Calculated properties

When Re2MoO9 (Cmmm) is calculated with PET-OMAD-S (machine-learned potential), the bulk modulus is 181 GPa.